Within CCSD(T)//ωB97X-D3(BJ), the gas-phase dissociative electron attachment e⁻ + SiF(OMe)3 → Si(OMe)3 + F⁻ (remark: not checked against measurements) is found to have a thermochemical threshold E<sub>th</sub>(0 K) of 3.77 eV.